formula, symmetry, theory, result
ordered Hg0.4Cd0.6Se, I-4m2, r2SCAN+rVV10, density 6.57 g/cm³; energy above competing phases 12 meV/atom; cohesive energy 2.42 eV/atom
Fe6Al2C (iron aluminum carbide), Fm-3m, DFT (r2SCAN), density 6.42 g/cm³; energy above competing phases 141 meV/atom; cohesive energy 4.78 eV/atom; states at Fermi level 0.59 per eV per atom